Task: estimate the r2SCAN result for the (010) surface of BaMoO3(SeO3) [P21/c] (ending in half a plane of O over O, Mo, half a plane of O and Se).
Answer: calculated gap at face 3.42 eV

Q: What does r2SCAN give for the (100) surface plane of barium hydroxybromide (Ba(OH)Br) [Pnma] (terminated by Br over O)?
A: The filled surface states above valence top is 0.56 eV and the tensile surface stress averaged over directions is 0.1 N/m.